Calculated properties

compound; space group; functional; bulk modulus B [GPa]
CuAg3Cd2Ge2S2Te6; P1; MACE-MPA-0 (machine-learned potential); 38
FeCu3PtPd4; Fmm2; EAM (force field); 150
Pt7Au2; P-31m; PET-MAD-S 1.6 (machine-learned potential); 199
Ti4AuZn; P4/mmm; PET-OMat-S (machine-learned potential); 114
Sn2Ge2SeTe3; Cm; PBEsol; 42
Rb2Cd2OSeS; P-1; MACE-MPA-0 (machine-learned potential); 22
Ba8Ca; I4/mmm; PET-MAD-S 1.6 (machine-learned potential); 8
MgCdSeTe; R3m; PBEsol; 43